compound  case  theory  remark  Ga 2p chemical shift in binding energy, referenced to the average of all Ga sites in the defect-free film [eV]
a-InGaZnO$_4$ (low density, 5.24 g/cc)  Ga atom (neighbours O at 1.79, 1.81 and 1.85 Å; H at 1.69 Å; nearest metal Ga at 3.02 Å; 1.69 Å from the defect) at an O vacancy holding one H (charge -1; as H on metal; the missing O was bonded to 2 Ga and 1 Zn; nearest metals Ga at 1.7 Å, Ga at 1.8 Å, Zn at 3.1 Å, Zn at 3.3 Å and In at 3.4 Å)  r²SCAN ΔSCF  not checked against measurements; a learned potential made the glass; metals trap two of the electrons, and in HSE06 such forms are almost never as stable as charge +1; without the cell's charged background, about 0.2 eV higher per unit of positive charge  -0.01